Simulation summary

compound	system	method	remark	quadrupole coupling C_Q of ¹⁷O [MHz]
amorphous InGaZnO4	O atom (bonded to 1 In, 1 Ga and 1 Zn; 3.25 Å from the defect) at an O vacancy (charge 0; the missing O was bonded to 1 In, 1 Ga and 2 Zn; nearest metals Zn at 1.5 Å, Ga at 2.0 Å, Zn at 2.3 Å, In at 2.9 Å and Ga at 3.3 Å)	HSE06 on r²SCAN geometries	such values missed their lab check; a learned potential made the glass	5.23